Simulation summary

[GGA-PBEsol] rhombohedral Na5NCl2 [R-3m, No. 166] (remark: without LO-TO splitting): maximum zone-center phonon frequency (no LO-TO splitting) = 400 1/cm
[GGA-PBEsol] WMo2 [Fmmm] (remark: without LO-TO splitting): maximum zone-center phonon frequency (no LO-TO splitting) = 242 1/cm
[r2SCAN+D3(BJ)-ATM] tetragonal ordered CdSe0.25Te0.75 [I-42m, No. 121] (remark: without LO-TO splitting): maximum zone-center phonon frequency (no LO-TO splitting) = 174 1/cm
[PET-MAD-S 1.6 (machine-learned potential)] stannite Cu2ZnGeTe4 (remark: without LO-TO splitting): maximum zone-center phonon frequency (no LO-TO splitting) = 219 1/cm
[GGA-PBEsol] monoclinic LaAlSeS [Pm, No. 6], +0.8% (001) biaxial strain (remark: without LO-TO splitting): maximum zone-center phonon frequency (no LO-TO splitting) = 315 1/cm
[r2SCAN meta-GGA] Nb3Co2Cu [P-3m1] (remark: without LO-TO splitting): maximum zone-center phonon frequency (no LO-TO splitting) = 256 1/cm
[GGA-PBEsol] tetragonal MgCu2GeSe4 [I-42m, No. 121], -3% axial strain in the [001] direction (remark: without LO-TO splitting): maximum zone-center phonon frequency (no LO-TO splitting) = 278 1/cm
[SevenNet-0 (machine-learned potential)] monoclinic ordered Ga0.6In0.4P0.8Sb0.2 [Cm, No. 8] (remark: without LO-TO splitting): maximum zone-center phonon frequency (no LO-TO splitting) = 338 1/cm